When Nb2TaAsP2 (space group Imm2, no. 44) is calculated with r2SCAN0, the volume is 16.1 Å³ per atom.
We ran HSE on two-layer pseudowollastonite (monocalcium silicate) ([001] axis strained by +2.4%, remaining dimensions unchanged) and found that its calculated smallest direct gap is 6.490 eV.